Calculated properties

r2SCAN-D4/SMD//B3LYP-D4 predicts that the aqueous cleavage of the Zr-O bond of Zr(OH)3-OZr(OH)3 (a cluster model of ZrO2) by F⁻ (2 further explicit waters, etchant at 1 mol/L, a path on which the metal first binds the new group) (remark: this method missed its lab check; includes the metal's uptake of water; the metal may hold too few waters; forms with a further bridge, which can be much lower, were left out) has a Gibbs energy of the reactant complex relative to the separated reactants (25 °C) of -44.7 kJ/mol, a Gibbs energy of the first transition state relative to the separated reactants (Zr-F forms, 25 °C) of -26.8 kJ/mol, a Gibbs energy of the first intermediate relative to the separated reactants (with the bond whole and a new group other than water on the metal, 25 °C) of -86.6 kJ/mol, a Gibbs energy of the second transition state relative to the separated reactants (H transfer, 25 °C) of -44.4 kJ/mol, a Gibbs energy of the second intermediate relative to the separated reactants (with the bond whole and a new group other than water on the metal, 25 °C) of -83.4 kJ/mol and a Gibbs energy of the third transition state relative to the separated reactants (Zr-O breaks, 25 °C) of -37.5 kJ/mol. LC-ωPBE-D3(BJ)/SMD//B3LYP-D4 gives oxidation of Si(SiH3)2(OH)-H at its Si-H bond by CH3C(O)OOH with added HF in aqueous solution (cluster model of Si) (1 mol dm⁻³ preassociated etchant, 3 further water molecules treated explicitly, oxidation in more than one elementary step) (remark: this method missed its lab check) a Gibbs energy of the reactant complex relative to the separated reactants (25 °C) of 11.6 kJ/mol, a Gibbs energy of the first intermediate relative to the separated reactants (adduct, 25 °C) of 52.3 kJ/mol, a Gibbs energy of the second transition state relative to the separated reactants (4 H transfers, 25 °C) of 54.7 kJ/mol, a Gibbs energy of the second intermediate relative to the separated reactants (adduct, 25 °C) of 34.9 kJ/mol, a Gibbs energy of the third transition state relative to the separated reactants (H-O forms, Si-H breaks, O-O breaks and 3 H transfers, 25 °C) of 122.1 kJ/mol and a Gibbs energy of the product complex relative to the separated reactants (25 °C) of -433.8 kJ/mol. PBE0-D3(BJ)/SMD//B3LYP-D4 predicts that aqueous-phase scission of the silicon–oxygen bond in Si(OH)2F-OSiH3 (a molecular model for SiO2) by the HF2⁻ ion (with 2 extra explicit water molecules and 1 M etchant, via an associative route) (remark: this method missed its lab check) has a Gibbs energy of the reactant complex relative to the separated reactants (25 °C) of 1.8 kJ/mol, a Gibbs energy of the first transition state relative to the separated reactants (Si-F forms, 25 °C) of 26.5 kJ/mol, a Gibbs energy of the first intermediate relative to the separated reactants (adduct, 25 °C) of 11.9 kJ/mol, a Gibbs energy of the second intermediate relative to the separated reactants (adduct, 25 °C) of 31.0 kJ/mol and a Gibbs energy of the product complex relative to the separated reactants (25 °C) of 0.3 kJ/mol. r2SCAN-D4/SMD//B3LYP-D4 predicts that the aqueous cleavage of the Si-Ge bond of SiH(GeH3)(OH)-GeH3 (a cluster model of SiGe) by HF with H3O⁺ (3 further explicit waters, etchant at 1 mol/L, its parts already together, associative path) (remark: this method missed its lab check) has a Gibbs energy of the reactant complex relative to the separated reactants (25 °C) of 22.1 kJ/mol, a Gibbs energy of the first transition state relative to the separated reactants (Si-F forms and 2 H transfers, 25 °C) of 49.8 kJ/mol, a Gibbs energy of the intermediate relative to the separated reactants (adduct, 25 °C) of 26.7 kJ/mol, a Gibbs energy of the second transition state relative to the separated reactants (Si-Ge breaks and 2 H transfers, 25 °C) of 93.5 kJ/mol and a Gibbs energy of the product complex relative to the separated reactants (25 °C) of -75.0 kJ/mol. PBE0-D3(BJ)/SMD//B3LYP-D4 gives Si-N bond breaking by H2O (aqueous, Si3N4 cluster model Si(NH2)2(OH)-NHSiH3) (no further explicit waters, etchant at 1 mol/L, associative path) (remark: this method missed its lab check) a Gibbs energy of the reactant complex relative to the separated reactants (25 °C) of 2.3 kJ/mol, a Gibbs energy of the first transition state relative to the separated reactants (Si-O forms and H transfer, 25 °C) of 90.8 kJ/mol, a Gibbs energy of the intermediate relative to the separated reactants (adduct, 25 °C) of -8.1 kJ/mol, a Gibbs energy of the second transition state relative to the separated reactants (Si-N breaks and H transfer, 25 °C) of 82.3 kJ/mol and a Gibbs energy of the product complex relative to the separated reactants (25 °C) of -23.0 kJ/mol. LC-ωPBE-D3(BJ)/SMD//B3LYP-D4 gives the wet-etch reaction in which aqueous HF2⁻ breaks the Si-Si bond of silicon modeled as a SiH2(SiH3)-SiH3 cluster (no further explicit waters, etchant at 1 mol/L, associative path) (remark: this method missed its lab check; with so few waters the separated reactants lie too high, so the etchant seems too reactive) a Gibbs energy of the reactant complex relative to the separated reactants (25 °C) of 29.5 kJ/mol, a Gibbs energy of the first transition state relative to the separated reactants (Si-F forms, 25 °C) of 87.0 kJ/mol, a Gibbs energy of the first intermediate relative to the separated reactants (adduct, 25 °C) of 62.2 kJ/mol, a Gibbs energy of the second intermediate relative to the separated reactants (with the bond broken and a new group on the center, 25 °C) of 95.6 kJ/mol and a Gibbs energy of the product complex relative to the separated reactants (25 °C) of -59.4 kJ/mol. DLPNO-CCSD(T)/CBS//B3LYP-D4 plus ωB97M-V/SMD solvation gives OH⁻ attack on cluster-modeled low-k organosilicate (Si(CH3)(OH)2-CH3) in water with Si-C bond rupture (with 3 extra explicit water molecules and 1 M etchant, via an associative route) (remark: this method missed its lab check) a Gibbs energy of the reactant complex relative to the separated reactants (25 °C) of -2.6 kJ/mol, a Gibbs energy of the first transition state relative to the separated reactants (Si-O forms, 25 °C) of 67.9 kJ/mol, a Gibbs energy of the intermediate relative to the separated reactants (adduct, 25 °C) of 55.5 kJ/mol, a Gibbs energy of the second transition state relative to the separated reactants (Si-C breaks and H transfer, 25 °C) of 134.2 kJ/mol and a Gibbs energy of the product complex relative to the separated reactants (25 °C) of -97.8 kJ/mol. LC-ωPBE-D3(BJ)/SMD//B3LYP-D4 predicts that HF cleavage of Si-C in SiF3-CH2NH2(aq), a cluster model of a low-κ film as made or after plasma (with 3 extra explicit water molecules and 1 M etchant, via an associative route) (remark: this method missed its lab check) has a Gibbs energy of the reactant complex relative to the separated reactants (25 °C) of -6.4 kJ/mol, a Gibbs energy of the first transition state relative to the separated reactants (Si-O forms and H transfer, 25 °C) of 14.3 kJ/mol, a Gibbs energy of the first intermediate relative to the separated reactants (adduct, 25 °C) of -54.5 kJ/mol, a Gibbs energy of the second transition state relative to the separated reactants (Si-F forms and 3 H transfers, 25 °C) of -12.1 kJ/mol, a Gibbs energy of the second intermediate relative to the separated reactants (adduct, 25 °C) of -56.2 kJ/mol and a Gibbs energy of the third transition state relative to the separated reactants (Si-C breaks and H transfer, 25 °C) of 47.7 kJ/mol. LC-ωPBE-D3(BJ)/SMD//B3LYP-D4 predicts that Si-Si bond cleavage in SiH(SiH3)2-SiH3 (a cluster model of silicon) by F⁻ in aqueous solution (no further explicit waters, etchant at 1 mol/L, associative path) (remark: this method missed its lab check; with so few waters the separated reactants lie too high, so the etchant seems too reactive) has a Gibbs energy of the reactant complex relative to the separated reactants (25 °C) of 8.2 kJ/mol, a Gibbs energy of the first transition state relative to the separated reactants (Si-F forms, 25 °C) of 11.4 kJ/mol, a Gibbs energy of the intermediate relative to the separated reactants (adduct, 25 °C) of -8.3 kJ/mol and a Gibbs energy of the product complex relative to the separated reactants (25 °C) of 53.3 kJ/mol. PBE0-D3(BJ)/SMD//B3LYP-D4 predicts that the breaking of the Hf-O bond by aqueous F⁻ in hafnium silicate modeled as the cluster Hf(OSiH3)2(OH)-OSiH3 (3 extra explicit H2O, [etchant] = 1 M, incoming ligand coordinates to the metal first) (remark: this method missed its lab check; includes the metal's uptake of water; the metal may hold too few waters; forms with a further bridge, which can be much lower, were left out) has a Gibbs energy of the reactant complex relative to the separated reactants (25 °C) of -26.6 kJ/mol, a Gibbs energy of the first transition state relative to the separated reactants (Hf-F forms, 25 °C) of 16.7 kJ/mol, a Gibbs energy of the first intermediate relative to the separated reactants (with the bond whole and a new group other than water on the metal, 25 °C) of -58.2 kJ/mol, a Gibbs energy of the second transition state relative to the separated reactants (2 H transfers, 25 °C) of -22.4 kJ/mol, a Gibbs energy of the second intermediate relative to the separated reactants (with the bond whole and a new group other than water on the metal, 25 °C) of -26.5 kJ/mol and a Gibbs energy of the third transition state relative to the separated reactants (Hf-O breaks, 25 °C) of 0.1 kJ/mol. ωB97M-V/SMD//B3LYP-D4 predicts that Si-Ge bond oxidation in SiGe (modeled as a Si(OH)3-Ge(GeH3)3 cluster) by peracetic acid (PAA) in aqueous solution (explicit solvation by 3 extra waters, 1 molar etchant, oxidation in more than one elementary step) (remark: this method missed its lab check) has a Gibbs energy of the reactant complex relative to the separated reactants (25 °C) of 12.6 kJ/mol, a Gibbs energy of the first transition state relative to the separated reactants (Si-O forms and H transfer, 25 °C) of 68.2 kJ/mol, a Gibbs energy of the first intermediate relative to the separated reactants (adduct, 25 °C) of 64.8 kJ/mol, a Gibbs energy of the second intermediate relative to the separated reactants (adduct, 25 °C) of 37.6 kJ/mol, a Gibbs energy of the third transition state relative to the separated reactants (Ge-O forms, Si-Ge breaks, O-O breaks and H transfer, 25 °C) of 68.4 kJ/mol and a Gibbs energy of the product complex relative to the separated reactants (25 °C) of -453.7 kJ/mol. ωB97M-V/C-PCM//B3LYP-D4 gives the attack of HF2⁻(aq) that breaks the In–O bond of In(OH)2(H2O)-OSi(OH)3 (a cluster representing indium silicate) (3 extra explicit H2O, [etchant] = 1 M, incoming ligand coordinates to the metal first) (remark: this method missed its lab check; includes the metal's uptake of water; the metal may hold too few waters; forms with a further bridge, which can be much lower, were left out) a Gibbs energy of the reactant complex relative to the separated reactants (25 °C) of -59.1 kJ/mol, a Gibbs energy of the first transition state relative to the separated reactants (In-F forms, 25 °C) of -39.2 kJ/mol, a Gibbs energy of the first intermediate relative to the separated reactants (with the bond whole and a new group other than water on the metal, 25 °C) of -80.1 kJ/mol, a Gibbs energy of the second transition state relative to the separated reactants (In-F forms, 25 °C) of -52.1 kJ/mol, a Gibbs energy of the second intermediate relative to the separated reactants (with the bond whole and a new group other than water on the metal, 25 °C) of -86.5 kJ/mol and a Gibbs energy of the third transition state relative to the separated reactants (2 H transfers, 25 °C) of -62.6 kJ/mol. PBE0-D3(BJ)/SMD//B3LYP-D4 predicts that the breaking of the Si-O bond in a cluster model of SiO2, Si(OH)3-OSi(OH)3, on reaction with HF in the aqueous phase (with 3 extra explicit water molecules and 1 M etchant, via an associative route) (remark: this method missed its lab check) has a Gibbs energy of the reactant complex relative to the separated reactants (25 °C) of 4.1 kJ/mol. ωB97M-V/SMD//B3LYP-D4 predicts that the aqueous etch step in which water breaks the Si-O bond of the Al-silicate cluster SiF3-OAl(OH)2(H2O) with the aid of H3PO4 (with 3 extra explicit water molecules and 1 M etchant, via an associative route) (remark: this method missed its lab check; includes the metal's uptake of water; the metal may hold too few waters; forms with a further bridge, which can be much lower, were left out) has a Gibbs energy of the reactant complex relative to the separated reactants (25 °C) of -35.1 kJ/mol, a Gibbs energy of the first transition state relative to the separated reactants (Si-O forms and H transfer, 25 °C) of -8.9 kJ/mol, a Gibbs energy of the first intermediate relative to the separated reactants (adduct, 25 °C) of -32.4 kJ/mol, a Gibbs energy of the second transition state relative to the separated reactants (Si-O forms and H transfer, 25 °C) of 10.2 kJ/mol, a Gibbs energy of the second intermediate relative to the separated reactants (adduct, 25 °C) of -27.8 kJ/mol and a Gibbs energy of the third intermediate relative to the separated reactants (adduct, 25 °C) of -24.3 kJ/mol. PBE0-D3(BJ)/SMD//B3LYP-D4 predicts that OH⁻ attack on Si(SiH3)3–Br (molecular model of silicon after a halogen etch) in water with rupture of the Si–Br bond (no additional explicit waters, 1 M etchant, direct pathway without adduct formation) (remark: this method missed its lab check; with so few waters the separated reactants lie too high, so the etchant seems too reactive) has a Gibbs energy of the reactant complex relative to the separated reactants (25 °C) of 18.2 kJ/mol and a Gibbs energy of the product complex relative to the separated reactants (25 °C) of -134.0 kJ/mol. ωB97M-V/SMD//B3LYP-D4 gives aqueous Ti–N bond cleavage by H2O in Ti(OH)3-NHTi(OH)3 (oxidized Ti nitride surface cluster) (hydrolysis in pure H₂O, 3 explicit waters in addition to the reactants) (remark: this method missed its lab check; includes the metal's uptake of water; the metal may hold too few waters; forms with a further bridge, which can be much lower, were left out) a Gibbs energy of the reactant complex relative to the separated reactants (25 °C) of -21.1 kJ/mol, a Gibbs energy of the transition state relative to the separated reactants (Ti-N breaks, 25 °C) of -7.3 kJ/mol and a Gibbs energy of the product complex relative to the separated reactants (25 °C) of -84.9 kJ/mol. ωB97M-V/SMD//B3LYP-D4 gives water attack on cluster-modeled SiO2 (Si(OH)3-OSi(OSiH3)3) with Si-O bond rupture in aqueous solution (neat H₂O, associative path, 3 added explicit H₂O) (remark: this method missed its lab check) a Gibbs energy of the reactant complex relative to the separated reactants (25 °C) of 13.2 kJ/mol, a Gibbs energy of the first intermediate relative to the separated reactants (adduct, 25 °C) of 47.3 kJ/mol, a Gibbs energy of the second intermediate relative to the separated reactants (adduct, 25 °C) of 76.9 kJ/mol, a Gibbs energy of the third transition state relative to the separated reactants (H transfer, 25 °C) of 77.1 kJ/mol, a Gibbs energy of the third intermediate relative to the separated reactants (adduct, 25 °C) of 73.9 kJ/mol and a Gibbs energy of the product complex relative to the separated reactants (25 °C) of 31.1 kJ/mol. r2SCAN-D4/SMD//B3LYP-D4 predicts that acid hydrolysis of the Zn–Se bond in the ZnSe cluster model Zn(OH)(H2O)2-SeH by aqueous H3O⁺ (reactants plus 3 explicit H2O, etchant conc. 1 M, hydrolysis route) (remark: this method missed its lab check; includes the metal's uptake of water; the metal may hold too few waters) has a Gibbs energy of the reactant complex relative to the separated reactants (25 °C) of -45.3 kJ/mol, a Gibbs energy of the transition state relative to the separated reactants (Zn-Se breaks, 25 °C) of 2.4 kJ/mol and a Gibbs energy of the product complex relative to the separated reactants (25 °C) of -17.6 kJ/mol. ωB97M-V/SMD//B3LYP-D4 gives the Si–N bond-breaking reaction between H3PO4 and Si(NH2)3-NH2 (silicon nitride in the cluster approximation) under aqueous conditions (1 extra explicit H2O, 1 M etchant, associative mechanism) (remark: this method missed its lab check) a Gibbs energy of the reactant complex relative to the separated reactants (25 °C) of -24.4 kJ/mol, a Gibbs energy of the first transition state relative to the separated reactants (Si-O forms and H transfer, 25 °C) of -4.5 kJ/mol, a Gibbs energy of the intermediate relative to the separated reactants (adduct, 25 °C) of -89.7 kJ/mol, a Gibbs energy of the second transition state relative to the separated reactants (Si-N breaks, 25 °C) of -52.1 kJ/mol and a Gibbs energy of the product complex relative to the separated reactants (25 °C) of -127.0 kJ/mol. ωB97M-V/C-PCM//B3LYP-D4 gives the aqueous cleavage of the Si-O bond of Si(CH3)2-O in the ring Si(CH3)2O(SiH2O) (a cluster model of a low-k organosilicate) by water (helped by H3PO4) (with 3 extra explicit water molecules and 1 M etchant, via an associative route) (remark: this method missed its lab check) a Gibbs energy of the reactant complex relative to the separated reactants (25 °C) of 31.3 kJ/mol, a Gibbs energy of the intermediate relative to the separated reactants (adduct, 25 °C) of 43.6 kJ/mol and a Gibbs energy of the second transition state relative to the separated reactants (Si-O breaks and 2 H transfers, 25 °C) of 56.2 kJ/mol. ωB97M-V/SMD//B3LYP-D4 gives aqueous H2O2/F⁻ oxidation of the Si-H bond, with SiH2(SiH3)-H as a cluster model of silicon (1 mol dm⁻³ preassociated etchant, 3 further water molecules treated explicitly, oxidation in more than one elementary step) (remark: this method missed its lab check) a Gibbs energy of the reactant complex relative to the separated reactants (25 °C) of 23.4 kJ/mol, a Gibbs energy of the first transition state relative to the separated reactants (Si-F forms, 25 °C) of 55.7 kJ/mol, a Gibbs energy of the intermediate relative to the separated reactants (adduct, 25 °C) of 53.4 kJ/mol, a Gibbs energy of the second transition state relative to the separated reactants (H-O forms, Si-H breaks, O-O breaks and H transfer, 25 °C) of 126.5 kJ/mol and a Gibbs energy of the product complex relative to the separated reactants (25 °C) of -392.5 kJ/mol. r2SCAN-D4/SMD//B3LYP-D4 gives Si–Si bond scission by aqueous HF2⁻ in Si(OH)3-Si(GeH3)3 (SiGe cluster model) (with 3 extra explicit water molecules and 1 M etchant, via an associative route) (remark: this method missed its lab check) a Gibbs energy of the reactant complex relative to the separated reactants (25 °C) of 0.4 kJ/mol, a Gibbs energy of the first transition state relative to the separated reactants (Si-F forms, 25 °C) of 47.1 kJ/mol, a Gibbs energy of the first intermediate relative to the separated reactants (adduct, 25 °C) of 17.0 kJ/mol, a Gibbs energy of the second intermediate relative to the separated reactants (with the bond broken and a new group on the center, 25 °C) of -5.4 kJ/mol, a Gibbs energy of the third transition state relative to the separated reactants (2 H transfers, 25 °C) of 8.5 kJ/mol and a Gibbs energy of the product complex relative to the separated reactants (25 °C) of -92.4 kJ/mol. DLPNO-CCSD(T)/CBS//B3LYP-D4 plus ωB97M-V/SMD solvation gives Si–Si bond cleavage in SiH2(OH)-SiH3 (a cluster model of silicon) via acid hydrolysis with aqueous H3O⁺ (reactants plus 3 explicit H2O, etchant conc. 1 M, direct non-adduct route) (remark: this method missed its lab check; probably too high, as the hydronium must stay beside the bond) a Gibbs energy of the reactant complex relative to the separated reactants (25 °C) of 32.5 kJ/mol, a Gibbs energy of the transition state relative to the separated reactants (Si-O forms, Si-Si breaks and 3 H transfers, 25 °C) of 163.3 kJ/mol and a Gibbs energy of the product complex relative to the separated reactants (25 °C) of -60.1 kJ/mol. LC-ωPBE-D3(BJ)/SMD//B3LYP-D4 predicts that the breaking of the Sn-O bond in a cluster model of SnO2, SnF3-OSn(OH)3, on reaction with HF in the aqueous phase (3 extra explicit H2O, [etchant] = 1 M, incoming ligand coordinates to the metal first) (remark: this method missed its lab check; includes the metal's uptake of water; the metal may hold too few waters; forms with a further bridge, which can be much lower, were left out) has a Gibbs energy of the reactant complex relative to the separated reactants (25 °C) of -138.8 kJ/mol, a Gibbs energy of the first transition state relative to the separated reactants (Sn-F forms and H transfer, 25 °C) of -99.7 kJ/mol, a Gibbs energy of the intermediate relative to the separated reactants (with the bond whole and a new group other than water on the metal, 25 °C) of -175.2 kJ/mol, a Gibbs energy of the second transition state relative to the separated reactants (Sn-O breaks, 25 °C) of -104.7 kJ/mol and a Gibbs energy of the product complex relative to the separated reactants (25 °C) of -145.6 kJ/mol.